We ran SevenNet-l3i5+D3(BJ) (machine-learned potential) on a LiNbO3-type magnesium metasilicate(11-20) slab (thickness t = 4.8 Å) and found that its E_surf is 1.50 J/m2. When zirconium substituting for niobium in NbWS3Se [P3m1, trigonal] (on 1 of 4 sublattice sites) is calculated with PBE+D3(BJ), the substitutional energy is -0.25 eV. We ran r2SCAN on the (11-20) surface of HfZrN2 [P-6m2] (9.4 Å film) and found that its D(E) averaged from about 0.2 eV below to about 0.2 eV above EF is 0.413 states/eV per atom. When a neutral Hf-on-Ta antisite in HfTaSe4 [P-3m1] (24-atom cell, from the pure elements) is calculated with PET-OMat-S (machine-learned potential) (remark: doubtful: it includes the strain energy of another functional's geometry), the energy of formation is -1.68 eV.